crystal & space group & theory & remark & ΔH$_{f}$ [eV per atom] \\
\hline
ordered VHfS$_{3.5}$Se$_{0.5}$ & P3m1 & PET-OMat-S (machine-learned potential) & doubtful: it includes the strain energy of another functional's geometry & -1.12 \\
GdBSiO$_{5}$ & P3$_{1}$21 & PBE+U & - & -3.38 \\
MgHfO$_{3}$ & Cm & SevenNet-l3i5 (machine-learned potential) & - & -3.12 \\
HgNi$_{2}$P$_{2}$O$_{8}$ & Fddd & PBE+U & - & -1.91 \\
AgPNCl & R3m & rev-vdW-DF2 & - & 0.25 \\
Sn2TeSe & P4/mmm & rev-vdW-DF2 & - & -0.36 \\
ZrMoTe$_{4}$ & P$\bar{6}$m2 & LDA & - & -0.49 \\
Cd$_{2}$Sb$_{2}$O$_{7}$ & C2/m & GGA-PBE & - & -1.18 \\
ordered PbZr$_{0.5}$Ti$_{0.5}$O$_{3}$ & I4mm & SevenNet-l3i5 (machine-learned potential) & - & -2.36 \\
Si$_{3}$Sb$_{4}$ & Fd$\bar{3}$m & MS2 & - & 0.47 \\
VSe2 & P-3m1 & PBE+D3(BJ) & - & -0.69 \\
ordered In$_{0.5}$Ga$_{0.25}$Al$_{0.25}$N & Aem2 & SevenNet-0 (machine-learned potential) & - & -0.43 \\
ZrMo$_{3}$S$_{8}$ & Pmm2 & LDA & doubtful: it includes the strain energy of another functional's geometry & -1.11 \\
BiInO$_{3}$ & C2/m & optB86b-vdW & doubtful: it includes the strain energy of another functional's geometry & -1.51 \\
In2GaAlO6 & Cm & LDA & doubtful: it includes the strain energy of another functional's geometry & -2.24 \\
KCdAs & P4/nmm & r²SCAN & doubtful: it includes the strain energy of another functional's geometry & -0.55 \\